Computed values

Crystal & System & Theory & Remark & Harmonic isotope shift ν(¹³C) − ν(¹²C) for substitution of the defect C atom [cm-1] & Change in harmonic wavenumber when one carbon-12 atom 1.33 Å from the defect's carbon is replaced by carbon-13 [cm-1] \\
\hline
cubic diamond (C) & arsenic–carbon defect pair (As$_{\mathrm{C}}$–C$_{\mathrm{i}}$), charge 0, Cs symmetry, local vibrational mode: the 2nd highest of 4 found about its light atoms, mostly of atoms other than the defect's C & r2SCAN & the defect's name may not fit its relaxed structure; the defect has a further local mode, which wasn't calculated & -5.2 & -33.3 \\